DFT results

SnGeO4 (space group I41md); r2SCAN meta-GGA (remark: signs depend on the cell's orientation); piezoelectric coefficient e15: 0.13 C m⁻²; piezoelectric coefficient e31: 0.10 C m⁻²; piezoelectric coefficient e33: -0.10 C m⁻²
Ag2SiS3 (space group Cc); r2SCAN meta-GGA (remark: signs depend on the cell's orientation); piezoelectric coefficient e11: -0.32 C m⁻²; piezoelectric coefficient e12: 0.27 C m⁻²; piezoelectric coefficient e13: 0.17 C m⁻²; piezoelectric coefficient e15: -0.14 C m⁻²; piezoelectric coefficient e24: -0.27 C m⁻²; piezoelectric coefficient e26: 0.33 C m⁻²
BaGeO3 (space group P-62m); r2SCAN meta-GGA (remark: signs depend on the cell's orientation); piezoelectric coefficient e11: 0.08 C m⁻²
NiCO4 (space group P2_1); r2SCAN+U and HSE06 (remark: signs depend on the cell's orientation); piezoelectric coefficient e34: -0.01 C m⁻²; piezoelectric coefficient e36: -0.01 C m⁻²
wurtzite InP (space group P6_3mc); r2SCAN+rVV10 and r2SCAN (remark: signs depend on the cell's orientation); piezoelectric coefficient e15: -0.07 C m⁻²; piezoelectric coefficient e31: -0.10 C m⁻²; piezoelectric coefficient e33: 0.07 C m⁻²
Y2Ag2Te3S (space group Cm); r2SCAN+rVV10 and r2SCAN (remark: signs depend on the cell's orientation); piezoelectric coefficient e11: 0.28 C m⁻²; piezoelectric coefficient e12: -0.02 C m⁻²; piezoelectric coefficient e13: -0.08 C m⁻²; piezoelectric coefficient e15: -0.12 C m⁻²; piezoelectric coefficient e24: -0.10 C m⁻²; piezoelectric coefficient e26: -0.10 C m⁻²
MgGa2SiAs4 (space group I-42m); r2SCAN meta-GGA (remark: signs depend on the cell's orientation); piezoelectric coefficient e14: 0.06 C m⁻²; piezoelectric coefficient e36: 0.06 C m⁻²
Ca2CrO3(PO4) (space group Cm); r2SCAN+U and HSE06 (remark: signs depend on the cell's orientation); piezoelectric coefficient e31: 0.13 C m⁻²; piezoelectric coefficient e32: -0.16 C m⁻²; piezoelectric coefficient e33: 0.00 C m⁻²; piezoelectric coefficient e35: -0.06 C m⁻²
Ga4SnS7 (space group Pc); r2SCAN meta-GGA (remark: signs depend on the cell's orientation); piezoelectric coefficient e11: 0.04 C m⁻²; piezoelectric coefficient e12: 0.03 C m⁻²; piezoelectric coefficient e13: -0.01 C m⁻²; piezoelectric coefficient e15: 0.04 C m⁻²; piezoelectric coefficient e24: -0.01 C m⁻²; piezoelectric coefficient e26: 0.05 C m⁻²
Pb4Zr3TiO12 (space group Pm); r2SCAN meta-GGA (remark: signs depend on the cell's orientation); piezoelectric coefficient e11: -4.71 C m⁻²; piezoelectric coefficient e12: 0.00 C m⁻²; piezoelectric coefficient e13: 2.27 C m⁻²; piezoelectric coefficient e15: 0.19 C m⁻²; piezoelectric coefficient e24: 3.36 C m⁻²; piezoelectric coefficient e26: -2.36 C m⁻²
CuScAs2O7 (space group C2); r2SCAN meta-GGA (remark: signs depend on the cell's orientation); piezoelectric coefficient e34: 0.86 C m⁻²; piezoelectric coefficient e36: 0.66 C m⁻²
BaTaV2O8 (space group P1); r2SCAN+U and HSE06 (remark: signs depend on the cell's orientation); piezoelectric coefficient e31: -0.04 C m⁻²; piezoelectric coefficient e32: -0.09 C m⁻²; piezoelectric coefficient e33: -0.25 C m⁻²; piezoelectric coefficient e34: -0.06 C m⁻²; piezoelectric coefficient e35: -0.04 C m⁻²; piezoelectric coefficient e36: 0.04 C m⁻²
Mg2SnVO6 (space group P1); r2SCAN+U and HSE06 (remark: signs depend on the cell's orientation); piezoelectric coefficient e31: 0.29 C m⁻²; piezoelectric coefficient e32: 0.14 C m⁻²; piezoelectric coefficient e33: 0.61 C m⁻²; piezoelectric coefficient e34: -0.11 C m⁻²; piezoelectric coefficient e35: 0.55 C m⁻²; piezoelectric coefficient e36: -0.40 C m⁻²
Cs2Hg3I8 (space group Cm); r2SCAN+rVV10 and r2SCAN (remark: signs depend on the cell's orientation); piezoelectric coefficient e11: -0.02 C m⁻²; piezoelectric coefficient e12: 0.01 C m⁻²; piezoelectric coefficient e13: 0.05 C m⁻²; piezoelectric coefficient e15: 0.00 C m⁻²; piezoelectric coefficient e24: -0.08 C m⁻²; piezoelectric coefficient e26: 0.12 C m⁻²
Ag3VSeS3 (space group R3m); r2SCAN+rVV10 and r2SCAN (remark: signs depend on the cell's orientation); piezoelectric coefficient e15: -0.05 C m⁻²; piezoelectric coefficient e22: -0.06 C m⁻²; piezoelectric coefficient e31: -0.03 C m⁻²; piezoelectric coefficient e33: 0.07 C m⁻²
V5W3O20 (space group P1); r2SCAN+U and HSE06 (remark: signs depend on the cell's orientation); piezoelectric coefficient e31: -0.17 C m⁻²; piezoelectric coefficient e32: 0.25 C m⁻²; piezoelectric coefficient e33: 0.42 C m⁻²; piezoelectric coefficient e34: -0.04 C m⁻²; piezoelectric coefficient e35: -0.02 C m⁻²; piezoelectric coefficient e36: 0.02 C m⁻²
AgAlSnSe4 (space group I-4); r2SCAN+rVV10 and r2SCAN (remark: signs depend on the cell's orientation); piezoelectric coefficient e14: -0.20 C m⁻²; piezoelectric coefficient e15: -0.01 C m⁻²; piezoelectric coefficient e31: 0.06 C m⁻²; piezoelectric coefficient e36: -0.20 C m⁻²
BaAgAs (space group P-6m2); r2SCAN+rVV10 and r2SCAN (remark: signs depend on the cell's orientation); piezoelectric coefficient e22: -0.04 C m⁻²
RuAsP (space group Pmn2_1); r2SCAN meta-GGA (remark: signs depend on the cell's orientation); piezoelectric coefficient e15: -0.02 C m⁻²; piezoelectric coefficient e24: 0.04 C m⁻²; piezoelectric coefficient e31: -0.15 C m⁻²; piezoelectric coefficient e32: -0.09 C m⁻²; piezoelectric coefficient e33: 0.04 C m⁻²
ZnNiCr4S8 (space group F-43m); r2SCAN and HSE06 (remark: signs depend on the cell's orientation); piezoelectric coefficient e14: 0.21 C m⁻²
Cr4OF11 (space group P1); r2SCAN+U and HSE06 (remark: signs depend on the cell's orientation); piezoelectric coefficient e21: 0.04 C m⁻²; piezoelectric coefficient e22: -0.05 C m⁻²; piezoelectric coefficient e23: -0.02 C m⁻²; piezoelectric coefficient e24: -0.05 C m⁻²; piezoelectric coefficient e25: 0.03 C m⁻²; piezoelectric coefficient e26: -0.03 C m⁻²
NH4In(C2O4)2·2H2O (space group P6_222); r2SCAN+rVV10 and r2SCAN (remark: signs depend on the cell's orientation); piezoelectric coefficient e14: 0.04 C m⁻²
Mg2SnGeN4 (space group Pmn2_1); r2SCAN meta-GGA (remark: signs depend on the cell's orientation); piezoelectric coefficient e15: 0.42 C m⁻²; piezoelectric coefficient e24: 0.34 C m⁻²; piezoelectric coefficient e31: 0.50 C m⁻²; piezoelectric coefficient e32: 0.64 C m⁻²; piezoelectric coefficient e33: -1.28 C m⁻²
AgZnInTe3 (space group Cm); r2SCAN+rVV10 and r2SCAN (remark: signs depend on the cell's orientation); piezoelectric coefficient e11: 0.08 C m⁻²; piezoelectric coefficient e12: 0.01 C m⁻²; piezoelectric coefficient e13: -0.03 C m⁻²; piezoelectric coefficient e15: -0.02 C m⁻²; piezoelectric coefficient e24: -0.01 C m⁻²; piezoelectric coefficient e26: 0.01 C m⁻²
MgHgCd2Se4 (space group I-42m); r2SCAN+rVV10 and r2SCAN (remark: signs depend on the cell's orientation); piezoelectric coefficient e14: 0.25 C m⁻²; piezoelectric coefficient e36: 0.24 C m⁻²
SnB4O7 (space group Pmn21); r2SCAN meta-GGA (remark: signs depend on the cell's orientation); piezoelectric coefficient e15: 0.45 C m⁻²; piezoelectric coefficient e24: 1.64 C m⁻²; piezoelectric coefficient e31: 0.43 C m⁻²; piezoelectric coefficient e32: 1.02 C m⁻²; piezoelectric coefficient e33: 0.50 C m⁻²
Mg3CrN4 (space group Pmn21); r2SCAN meta-GGA (remark: signs depend on the cell's orientation); piezoelectric coefficient e15: 0.22 C m⁻²; piezoelectric coefficient e24: 0.37 C m⁻²; piezoelectric coefficient e31: 0.65 C m⁻²; piezoelectric coefficient e32: 0.50 C m⁻²; piezoelectric coefficient e33: -1.24 C m⁻²
Zn3CoAl8O16 (space group P-4m2); r2SCAN+U and HSE06 (remark: signs depend on the cell's orientation); piezoelectric coefficient e15: -0.01 C m⁻²; piezoelectric coefficient e31: -0.01 C m⁻²
SrAlSi5O2N7 (space group P1); r2SCAN meta-GGA (remark: signs depend on the cell's orientation); piezoelectric coefficient e11: 1.26 C m⁻²; piezoelectric coefficient e12: -0.07 C m⁻²; piezoelectric coefficient e13: 0.40 C m⁻²; piezoelectric coefficient e14: -0.84 C m⁻²; piezoelectric coefficient e15: 0.08 C m⁻²; piezoelectric coefficient e16: -0.15 C m⁻²
BaTaNbS6 (space group P3); r2SCAN+rVV10 and r2SCAN (remark: signs depend on the cell's orientation); piezoelectric coefficient e11: -0.23 C m⁻²; piezoelectric coefficient e14: -0.02 C m⁻²; piezoelectric coefficient e15: 0.17 C m⁻²; piezoelectric coefficient e22: -0.01 C m⁻²; piezoelectric coefficient e31: -0.66 C m⁻²; piezoelectric coefficient e33: -0.72 C m⁻²
AgIn5Se4S4 (space group P-42m); r2SCAN+rVV10 and r2SCAN (remark: signs depend on the cell's orientation); piezoelectric coefficient e14: 0.26 C m⁻²; piezoelectric coefficient e36: 0.30 C m⁻²
PdVO4 (space group I4_1md); r2SCAN+U and HSE06 (remark: signs depend on the cell's orientation); piezoelectric coefficient e15: 0.13 C m⁻²; piezoelectric coefficient e31: -0.34 C m⁻²; piezoelectric coefficient e33: 0.48 C m⁻²